Simulation summary

Q: What does r2SCAN+rVV10 give for a Cl atom (bonded to Si; one of 6 alike) of intact adsorbed Si2Cl6 on silicon (100) surface (2×1) whose dimers each carry one hydrogen atom and one NH₂ group, with all the groups on the same side of the row (coverage 0.85 per nm²)?
A: The Cl–Si bond length is 2.13 Å and the z − z(top heavy atom of the adsorbate-free surface) is 2.4 Å.

Q: What does r2SCAN+rVV10 give for the reaction P-O + H2S → P-SH + H-O of one molecule with one P-O bond in B- and P-doped silica glass with B:P:Si = 3:2:14 (simulated as Si₂₈B₆P₄O₇₅) (at one 1.56 Å bond picked as typical, with the attacked P bonded to 4 O, and the leaving O to 1 P and 1 Si at an angle of 134° to the bond) (remark: this method missed its lab check on reaction energies; the glass is a bond-switching model)?
A: The reaction free energy ΔG (T = 25 °C, p = 1 bar for each gas) is 1.30 eV, the reaction free energy ΔG (T = 400 °C, p = 1 bar for each gas) is 1.91 eV and the reaction free energy ΔG (T = 900 °C, p = 1 bar for each gas) is 2.68 eV.